DFT results

Ga2MgO4 (P4_122, #91), gallium interstitial by DD-RSH-CAM (remark: further charges may be stable) => transition level above valence band (+3/+1) 5.17 eV, transition level below conduction band (+3/+1) 1.19 eV, transition level above valence band (+1/0) 6.32 eV, transition level below conduction band (+1/0) 0.04 eV
IrPTe (Pbca, #61), hydrogen interstitial by r²SCAN with HSE06 band edges => transition level above valence band (+1/-1) 1.16 eV, transition level below conduction band (+1/-1) 0.38 eV
HTeO3 (Pna2_1, #33), oxygen-site vacancy, Wyckoff site 4a, x = 0.15, y = 0.84, z = 0.22 by DD-RSH-CAM => transition level above valence band (+2/+1) 1.39 eV, transition level below conduction band (+2/+1) 3.93 eV, transition level above valence band (+1/0) 1.46 eV, transition level below conduction band (+1/0) 3.86 eV
GaInCuAgTe4 (I-4, #82), magnesium substitutional on gallium by DD-RSH-CAM => transition level above valence band (0/-1) 0.03 eV, transition level below conduction band (0/-1) 1.37 eV
InZn3CuS5 (P1, #1), lithium substitutional on zinc, Wyckoff site 1a, x = 0.99, y = 0.4, z = 0.79 by HSE => transition level above valence band (0/-1) 0.14 eV, transition level below conduction band (0/-1) 2.04 eV
Na2Ta4O11 (R-3c), Na on Ta's site, site 6b at 0 0 0 by HSE => transition level above valence band (0/-1) 1.72 eV, transition level below conduction band (0/-1) 3.30 eV, transition level above valence band (-1/-4) 1.83 eV, transition level below conduction band (-1/-4) 3.18 eV
Cu3Ga3Te4Se2 (C2), Tm on Cu's site, site 4c at 0.04 0 0.29 by r²SCAN+rVV10 with HSE06 band edges (remark: further charges may be stable; 4f levels left out) => transition level above valence band (+2/0) 0.74 eV, transition level below conduction band (+2/0) 0.57 eV
antifluorite Mg2Ge (Fm-3m), Li on Mg's site by r²SCAN with HSE06 band edges => transition level above valence band (0/-1) 0.02 eV, transition level below conduction band (0/-1) 0.49 eV
HgMgSi2P4 (I-4, #82), terbium substitutional on mercury by r²SCAN with HSE06 band edges (remark: 4f levels left out) => transition level above valence band (+1/0) 1.95 eV, transition level below conduction band (+1/0) 0.25 eV
tetragonal ZrO2, silver interstitial by HSE (remark: further charges may be stable) => transition level above valence band (+3/+1) 1.36 eV, transition level below conduction band (+3/+1) 4.36 eV, transition level above valence band (+1/-1) 4.96 eV, transition level below conduction band (+1/-1) 0.76 eV
Pb2(SO4)F2 (C2/c), F on O's site, site 8f at 0.09 0.36 0.29 by r²SCAN with HSE06 band edges => transition level above valence band (+1/-1) 2.20 eV, transition level below conduction band (+1/-1) 2.85 eV
ZnMg2P2 (P3m1, #156), lithium substitutional on magnesium, Wyckoff site 1a, x = 0, y = 0, z = 0 by HSE => transition level above valence band (0/-1) 0.00 eV, transition level below conduction band (0/-1) 1.65 eV